When a pair made of an Al-for-Ge substitution and the H interstitial (Al_{Ge}–H_{i}) in tetragonal germanium dioxide (charge 0, atom: O with 1 H at 0.99 Å, 1 Al at 1.99 Å and 2 Ge at 1.99 to 2.03 Å, 1.0 Å from the defect) is calculated with r2SCAN ΔSCF (remark: such values missed their lab check), the O 1s core-level shift (CLS) referenced to the ideal bulk crystal is 1.77 eV, the initial-state component of the oxygen 1s XPS chemical shift, referenced to the defect-free host is 1.32 eV and the final-state term of the O 1s CLS (referenced to the defect-free bulk) is 0.45 eV.

When gaseous TaCl3(NMe2) (name: trichloro(dimethylamido)tantalum) is calculated with ωB97M-V//ωB97X-D3(BJ) (remark: not checked against measurements; a ground state's spin is unsure; spin-contaminated), the adiabatic electron affinity is 1.14 eV and the vertical detachment energy (VDE) of the anion is 1.76 eV.

When the surface dissociation step C2H4(ad) → 2 CH2(ad) on ruthenium(10-11) is calculated with harmonic transition-state theory on RPBE//rev-vdW-DF2, the lg(k_fwd/s⁻¹) at 200 °C is 4.7, the lg(k_fwd/s⁻¹) at 300 °C is 6.3, the lg(k_fwd/s⁻¹) at 400 °C is 7.4, the lg(k_rev/s⁻¹) at 300 °C, site-normalised, unit coverages is 2.8 and the log10 of the reaction probability per incident gas molecule at 300 °C is -3.8.

When the dissociative attachment of a free electron to SiCl2 (gas phase, products SiCl⁻ and Cl) is calculated with r2SCAN-D4//ωB97X-D3(BJ) (remark: not checked against measurements), the reaction threshold energy from thermochemistry at 0 K is 3.07 eV.

We ran r2SCAN-D4//ωB97X-D3(BJ) on vapor-phase PO(OH)2 splitting into neutral PO(OH) and OH fragments (remark: not checked against measurements) and found that its bond dissociation energy (BDE) at 0 K is 2.59 eV.

We ran PBEsol (partly with r2SCAN force constants) + T-matrix and Boltzmann transport on a Zr-for-B substitution (ZrB) in boron nitride (F-43m) (+1 charge state, 1 × 10²⁰ defects per cm³, at 300 K within the relaxation time approximation, excluding scattering by free carriers) (remark: the same calculation in r2SCAN missed its lab check on dopants that give free carriers; the defect's scattering is probably a little low; from a small supercell, whose images affect the defect strongly) and found that its phonon frequency at 50% thermal conductivity accumulation is 12 THz and its MFP below which phonons contribute 50% of the lattice thermal conductivity is 74 nm.

When dissociative attachment (e + AgH → Ag + H⁻, gas phase) is calculated with ωB97M-V//ωB97X-D3(BJ) (remark: not checked against measurements), the reaction threshold energy from thermochemistry at 0 K is 1.61 eV.

We ran LC-ωPBE-D3(BJ)/SMD//B3LYP-D4 on Si–O bond cleavage in SiF3-OPO(OH)2 (phosphosilicate glass model cluster) via acidic hydrolysis with aqueous H3O⁺ (associative pathway, 3 additional explicit waters, etchant concentration 1 mol/L) (remark: this method missed its lab check; probably too high, as the hydronium must stay beside the bond) and found that its relative Gibbs energy of the pre-reactive complex (25 °C, separated reactants as zero) is 12.8 kJ mol⁻¹, its relative Gibbs energy of TS1 (Si-O formation, 25 °C, separated reactants taken as zero) is 29.0 kJ mol⁻¹, its relative Gibbs energy of intermediate 1 (adduct, 25 °C, separated reactants = 0) is 11.3 kJ mol⁻¹, its Gibbs free energy of the second intermediate (adduct) relative to the separated reactants at 25 °C is -4.8 kJ mol⁻¹, its Gibbs free energy of TS3 (Si-O bond cleavage and H transfer) relative to the separated reactants at 25 °C is 27.6 kJ mol⁻¹ and its ΔG of the product complex vs. separated reactants (25 °C) is 9.7 kJ mol⁻¹.

We ran r²SCAN on a Si₂Ge≡Ge• centre near the SiO2/relaxed Si0.5Ge0.5(001) interface (0.9 Å into the Si0.5Ge0.5 from interface 1, total charge +1, reaction: Ge-H + H on an anion → bare Ge + H2) (remark: one path at one site in one model; the reactants have a lower arrangement; the same calculation in HSE06 missed its lab check) and found that its reactant-state energy relative to the separated neutral dangling bond, H2 gas molecule and hole at the top of the Si0.5Ge0.5 valence band is 0.49 eV.

When Rh(C2H4)2Cp adsorbed on Rh(111) precovered with 5.7 NH per nm² (1.57 nm² cell) is calculated with rev-vdW-DF2, the maximum Rh–C bond distance in the adsorbate is 2.29 Å and the length of the longest C-C bond within the adsorbed species is 1.44 Å.

We ran r²SCAN on La-doped wurtzite Al0.67Sc0.33N with La on 8.33% of cation sites ((0001) growth plane, +3% biaxial strain, one quasi-random Al28Sc16La4N48 simulation cell, free of domain walls) (remark: not checked against measurements) and found that its piezoelectric modulus e33 is 3.24 C m⁻², its piezoelectric modulus e31 is -0.62 C m⁻², its piezoelectric modulus e15 is -0.22 C m⁻² and its effective e31 of a clamped film is -3.04 C m⁻².

We ran r2SCAN+rVV10 with PBEsol's Born charges and ε∞ on rutile-structured TiO2 with Ti-site Zr substitution (1 in 8 f.u.) ((101)-oriented film fully strained on RuO2, P-1 symmetry, axes of the ideal rutile cell, monodomain at 0 K and fixed strain) (remark: this method missed its lab check; functionals disagree on whether it's polar; for one orientation of the dopants; undoped rutile TiO2 comes out much too soft) and found that its large-signal out-of-plane permittivity over ±1 MV/cm is 263, its induced out-of-plane polarisation at a field of 1 MV/cm is 23.21 μC/cm2 and its out-of-plane energy storage density at 1 MV/cm is 8.24 J/cm³.

When the reaction Ru(chd)(CO)3 → C9H7O3Ru* + H* (by C-H scission; Ru(chd)(CO)3 = tricarbonyl(1,3-cyclohexadiene)ruthenium) on clean Pt(111) (lateral cell area 1.07 nm², under 10 Pa of gas) is calculated with transition-state theory on r2SCAN+rVV10 (remark: this method missed its lab check on sticking probabilities; its electronic state is in doubt; other bonds change too; with estimated vibrations), the log10(k_rev/s⁻¹) at 250 °C is 2.9.

When tetragonal (P42/nmc) Hf0.5Zr0.5O2:Mg with Mg at a cation-site fraction of 3.12% and compensating V_O at an O-site fraction of 1.56% (εxx = εyy = +2% referred to the polar phase's (111) plane, this phase's own lowest-energy orientation, one SQS realization, Zr16Hf15MgO63) is calculated with r2SCAN+rVV10 (remark: this method missed its lab check; the tetragonal cell is distorted, and is tetragonal only on average), the ⟨ε^S⟩, static relative permittivity is 28.2, the out-of-plane static permittivity at fixed strain, fourfold axis about 55° from the film normal is 27.0, the minimum principal value of the static relative permittivity tensor at fixed strain is 19.9, the second-largest principal static permittivity at constant strain is 30.9 and the highest principal static relative permittivity at constant strain is 33.9.

We ran r2SCAN-D4//ωB97X-D3(BJ) on an intermediate of the gas-phase ligand exchange MoO2Cl2 + BH3 → MoH(O)2Cl + BH2Cl (singlet, whose only reacting bonds are the old Mo-Cl and the new Mo-H, off the path) (remark: not checked against measurements) and found that its relative enthalpy ΔH at 298 K (isolated reactants taken as zero) is -76.6 kJ mol⁻¹.

We ran RPBE on V on Al's site in Al3V (I4/mmm) (the 2b Al site, D022 structure) (remark: it's magnetic in only some functionals) and found that its on-site magnetic moment of the V point defect, component along the net moment of the supercell is 0.00 μ_B.

We ran r2SCAN-D4//ωB97X-D3(BJ) on the gas-phase dissociative ionization e⁻ + In(CH2SiMe3)Cl2 → InCl2 + CH2SiMe3⁺ (rearranged) + 2 e⁻ (remark: not checked against measurements) and found that its reaction threshold energy from thermochemistry at 0 K is 9.06 eV.

We ran PBEsol on polar orthorhombic (Pca21) ZrO2 with Sc on 6.25% of the cation sites and compensating vacancies on 1.56% of the O sites ((111) film at 0% biaxial strain, one quasi-random Zr30Sc2O63 cell, single domain, axis 1 the long one and 3 along the polarization as counted from fluorite) (remark: not checked against measurements) and found that its piezoelectric modulus e33 is -1.28 C m⁻², its piezoelectric modulus e31 is -1.26 C m⁻², its piezoelectric modulus e32 is -1.63 C m⁻², its piezoelectric modulus e15 is -0.20 C m⁻² and its piezoelectric modulus e24 is 0.76 C m⁻².

When the gas-phase reaction Hf(MeCp)2(CH3)2 + Si(NH2)4 → Hf(MeCp)2(CH3)(NH2) + Si(CH3)(NH2)3 (second reactant: a molecular model of an amino group; surface modeled: silicon nitride) is calculated with r2SCAN-D4//ωB97X-D3(BJ) (remark: not checked against measurements), the ΔHr(T = 298 K) is -35.6 kJ mol⁻¹.

We ran HSE06 on r2SCAN geometries on an H atom (neighbours Ga at 1.63 Å (which has 3 O), Zn at 1.76 Å (3 O); nearest O at 2.65 and 2.70 Å) at an O vacancy holding one H (charge -1; as H on metal; the missing O was bonded to 1 In, 1 Ga and 1 Zn; nearest metals Zn at 1.6 Å, Ga at 2.1 Å, In at 2.7 Å, In at 3.6 Å and In at 3.7 Å) in amorphous InGaZnO4 of low density (5.24 g/cm³) (remark: such values missed their lab check, which had only other elements; a learned potential made the glass; metals trap two of the electrons, and in HSE06 such forms are almost never as stable as charge +1; includes a lasting rearrangement of the glass) and found that its quadrupolar coupling C_Q(²H) is 0.098 MHz and its electric field gradient asymmetry parameter is 0.03.

When H interstitial in an electrode/dielectric/electrode stack of (001)-oriented monoclinic HfO2 between TiN(111) (interface #1, 0.9 Å from the electrode's outermost atomic layer, 6.3×10¹³/cm²) is calculated with LAK (remark: one site in one model; only its sign was checked against measurements), the electron Schottky barrier shift (positive if the effective work function rises) is -0.01 eV.

When CHCC(ads) → CH(ads) + C2(ads) on mixed-terminated (Co/Si) CoSi(100) is calculated with harmonic transition-state theory on rev-vdW-DF2 (remark: this method missed its lab check on barriers), the lg(k_fwd/s⁻¹) at 200 °C is -3.5, the lg(k_fwd/s⁻¹) at 300 °C is -0.6, the lg(k_fwd/s⁻¹) at 400 °C is 1.5 and the lg(k_rev/s⁻¹) at 300 °C, site-normalised, unit coverages is 3.7.

We ran r²SCAN on vacancy-mediated Co diffusion in TiTaN2 (I4_1/amd) (ordered compound, not a random alloy, X_N–V_N pair (X = migrating atom)) (remark: not checked against measurements; activation energies built on it missed their lab check) and found that its 3D migration barrier is 2.52 eV and its maximum saddle-point energy of the dopant-moving jumps, with the lowest dopant–vacancy pair as zero is 2.04 eV.

When gaseous Ru(CO)(CNMe) (name: carbonyl(methyl isocyanide)ruthenium) is calculated with PBE0-D3(BJ)//ωB97X-D3(BJ) (remark: not checked against measurements; lacks the spin-orbit correction), the vertical detachment energy (VDE) of the anion is 1.55 eV.

When the surface reaction MoBr4(ads) + AlH2(ads) → AlH2Br(ads) + MoBr3(ads) on Mo(110) is calculated with rev-vdW-DF2 (remark: this method missed its lab check; the barrier may be far too high, as the path may not begin at the reactant's lowest pose; only an estimate, as no saddle converged; a reactant or product has no intact minimum), the activation barrier with respect to the separately adsorbed reactants is 0.34 eV.

We ran r²SCAN on ZnO (space group P6_3mc) doped with 8.8×10²⁰ cm⁻³ of H replacing 2.08% of the O atoms (without spin-orbit coupling, r2SCAN cell size and shape kept as before doping, periodically spaced neutral dopants, local point group 3m) (remark: not checked against measurements; another form is close in energy, and other methods may prefer it) and found that its folding-corrected band slope dE/dk at the Fermi surface relative to the undoped band's is 0.91, its spectral weight of the unfolded band at the Fermi surface is 91 %, its site-projected band weight on H (Fermi surface) is 0.6 % and its projected weight of the undoped band on the atom to be replaced, at the Fermi surface is 1.2 %.

When the InH3⁻ + C2H4 channel of dissociative attachment to InH3(C2H4) in the gas phase is calculated with CCSD(T)//ωB97X-D3(BJ) (remark: not checked against measurements), the reaction threshold energy from thermochemistry at 0 K is -0.24 eV.

When a free-standing (111) film of 8 cation layers cut from polar orthorhombic (Pca21) HfO2 (polar axis c, with 1 × (F⁻ added on the positive face and O replaced by F on the negative face) per 45 Å² cell) is calculated with one-shot HSE06 on r2SCAN+rVV10 orbitals and geometries (remark: not checked against measurements; the k-mesh can miss a band edge), the depth of the bulk conduction band minimum below the vacuum level of the positive polar face is 2.56 eV and the EA (bulk band edge, negative polar face) is 1.71 eV.

We ran r2SCAN+rVV10 on isolated K atom on suspended pristine graphene (at its adsorption site) (remark: the spin state depends on the k-mesh) and found that its site-projected moment of K (Hirshfeld scheme) is 0.00 μ_B and its M_tot is 0 μ_B.

We ran LAK + Landauer transport on the Σ11 (441)/(-2-25)[1-10] asymmetric tilt grain boundary in fcc Ir (remark: the same calculation in r2SCAN missed its lab check) and found that its area-specific resistance is 0.615 fΩ m², its average probability that an electron coming from the (441) grain is reflected is 54.6 %, its average probability that an electron coming from the (-2-25) grain is reflected is 55.2 % and its area-normalized Landauer conductance is 0.8931 ×10¹⁵ S/m².

We ran r2SCAN+rVV10 on SiMe3(OH) adsorbed on bare RuAl(110) (coverage 1.00 per nm², intact) and found that its minimum O-Ru distance between adsorbate O and surface Ru is 2.27 Å, its largest change in Si-O bond length on adsorption is 0.033 Å and its largest change in C-H bond length on adsorption is 0.020 Å.

When a K-for-Si substitution (KSi) in 3C-silicon carbide (F-43m) is calculated with r2SCAN with HSE06 band edges, the (1+/0) CTL above the VBM is 1.50 eV, the (1+/0) CTL below the CBM is 0.73 eV, the (0/1-) CTL above the VBM is 2.04 eV and the (0/1-) CTL below the CBM is 0.19 eV.